Computed values

## monoclinic HfO2 (P21/c), Sc on Hf's site, net spin 2 μB at charge +1 and 1 μB at charge 0
HISS results
remark: the same atoms are lower as another defect; the host also self-traps holes; from an extrapolated curve; such barriers missed their lab check, and real ones can be far lower
classical capture barrier from the configuration-coordinate curves (hole capture at charge 0): 0.07 eV
Marcus capture barrier (hole capture at charge 0): 0.07 eV

## bixbyite indium(III) oxide, substitutional beryllium impurity at the indium site (BeIn), indium site having 6 oxygen neighbours, mean distance 2.19 Å, excess of spin-up over spin-down worth 1 μB at charge 0 and 0 μB at charge -1
HSE06 results
remark: the same atoms are lower as another defect; the carrier changes its orbital on the way; the host also self-traps holes; from an extrapolated curve; such barriers missed their lab check, and real ones can be far lower
classical capture barrier from the configuration-coordinate curves (hole capture at charge -1): 0.01 eV

## corundum (aluminum oxide), substitutional osmium impurity at the aluminum site (OsAl), M_tot = 3 μ_B at q = +2, M_tot = 2 μ_B at q = +1
HISS results
remark: such barriers missed their lab check, and real ones can be far lower
classical capture barrier from the configuration-coordinate curves (hole capture at charge +1): 0.58 eV
Marcus capture barrier (hole capture at charge +1): 0.54 eV

## diamond cubic silicon (Fd-3m, cubic), substitutional manganese (MnSi), M_tot = 4 μ_B at q = -1, M_tot = 5 μ_B at q = -2
HISS results
remark: such barriers missed their lab check, and real ones can be far lower
classical capture barrier from the configuration-coordinate curves (electron capture at charge -1): 0.06 eV
Marcus capture barrier (electron capture at charge -1): 0.06 eV
Marcus capture barrier (hole capture at charge -2): 2.34 eV

## hexagonal La2O3 (P-3m1), vacancy of O, on the O site with 6 La neighbours at a mean 2.73 Å, net spin 1 μB at charge +1 and 0 μB at charge 0
HSE06 results
remark: such barriers missed their lab check, and real ones can be far lower
classical capture barrier from the configuration-coordinate curves (electron capture at charge +1): 0.09 eV
Marcus capture barrier (electron capture at charge +1): 0.08 eV

## β-silicon nitride, nitrogen vacancy (VN), N site with 3 Si ligands, mean bond length 1.74 Å, net spin moment 0 μB when the charge is -1 and 1 μB when it is -2, metastable geometry at charge -2
DD-r²SCAN results
remark: from an extrapolated curve; such barriers missed their lab check, and real ones can be far lower
classical capture barrier from the configuration-coordinate curves (electron capture at charge -1): 0.09 eV

## IGZO (P2/m, monoclinic), gallium–oxygen divacancy (VGa–VO), cations ordered, O site, first shell of 2 Ga + 2 Zn with mean distance 1.99 Å, m_tot = 1 μB at q = +2 and 2 μB at q = +1, metastable (not lowest-energy) state at q = +2
DD-r²SCAN results
remark: may be a broken-symmetry spin state; one charge is never the lowest (negative U); such barriers missed their lab check, and real ones can be far lower
classical capture barrier from the configuration-coordinate curves (electron capture at charge +2): 1.80 eV
Marcus capture barrier (electron capture at charge +2): 0.82 eV
classical capture barrier from the configuration-coordinate curves (hole capture at charge +1): 0.00 eV
Marcus capture barrier (hole capture at charge +1): 0.00 eV

## ordered Hf₀.₅Zr₀.₅O₂ (Pc, monoclinic), substitutional cobalt impurity at the hafnium site (CoHf), overall spin moment 4 μB when the defect charge is +1, 5 μB when it is 0, metastable arrangement when it is +1
HSE06 results
remark: the same atoms are lower as another defect; may be a broken-symmetry spin state; the host also self-traps holes; from an extrapolated curve; such barriers missed their lab check, and real ones can be far lower
classical capture barrier from the configuration-coordinate curves (hole capture at charge 0): 0.09 eV
Marcus capture barrier (hole capture at charge 0): 0.10 eV

## alpha-quartz SiO2 (P3221), interstitial Ir, net spin 2 μB at charge +1 and 1 μB at charge 0, in a metastable form at charge +1
r2SCAN results
remark: such barriers missed their lab check, and real ones can be far lower
classical capture barrier from the configuration-coordinate curves (electron capture at charge +1): 1.46 eV
Marcus capture barrier (electron capture at charge +1): 0.46 eV
classical capture barrier from the configuration-coordinate curves (hole capture at charge 0): 0.90 eV
Marcus capture barrier (hole capture at charge 0): 0.21 eV

## hexagonal gallium nitride, substitutional silicon impurity at the nitrogen site (SiN), overall spin moment 1 μB when the defect charge is +2, 2 μB when it is +1, metastable arrangement when it is +2
r2SCAN results
remark: one charge is never the lowest (negative U); the same atoms are lower as another defect; the carrier changes its orbital on the way; from an extrapolated curve; such barriers missed their lab check, and real ones can be far lower
classical capture barrier from the configuration-coordinate curves (electron capture at charge +2): 1.57 eV

## wurtzite aluminum nitride, antisite nitrogen on the aluminum sublattice (NAl), overall spin moment 0 μB when the defect charge is 0, 1 μB when it is -1, metastable arrangement when it is 0
r2SCAN results
remark: a lower electronic state was found; such barriers missed their lab check, and real ones can be far lower
classical capture barrier from the configuration-coordinate curves (electron capture at charge 0): 1.50 eV
Marcus capture barrier (electron capture at charge 0): 1.11 eV
Marcus capture barrier (hole capture at charge -1): 0.31 eV

## 4H-SiC (P63mc), interstitial Co, net spin 2 μB at charge +1 and 1 μB at charge 0, in a metastable form at charge 0
HISS results
remark: one charge is never the lowest (negative U); a lower electronic state was found; one vibration describes it poorly; such barriers missed their lab check, and real ones can be far lower
classical capture barrier from the configuration-coordinate curves (electron capture at charge +1): 0.05 eV
Marcus capture barrier (electron capture at charge +1): 0.03 eV
Marcus capture barrier (hole capture at charge 0): 0.75 eV